Sc₅Pt₆In (Immm, No. 71) / r2SCAN meta-GGA / σ_abs/V for a small spherical nanoparticle in water at λ = 400–700 nm: 29 μm²/μm³ / σ_abs/V for a small spherical nanoparticle in water at λ = 700–1350 nm: 4.4 μm²/μm³
Cu₆Zn₈Si (R3̄, No. 148) / r2SCAN meta-GGA / real permittivity ε′ at 633 nm: -14 / imaginary part of the dielectric function at 633 nm: 18
Ba₂MnHfO₆ (Fm3̄m, No. 225) / r2SCAN+U / B0: 173 GPa
BaFe₂Se₄ (I4/m, No. 87) / r2SCAN meta-GGA / 11 component of the elastic stiffness tensor in Voigt notation: 44.2 GPa / 12 component of the elastic stiffness tensor in Voigt notation: 26.0 GPa / 13 component of the elastic stiffness tensor in Voigt notation: 10.6 GPa / 33 component of the elastic stiffness tensor in Voigt notation: 61.6 GPa / 44 component of the elastic stiffness tensor in Voigt notation: 12.8 GPa / 66 component of the elastic stiffness tensor in Voigt notation: 20.5 GPa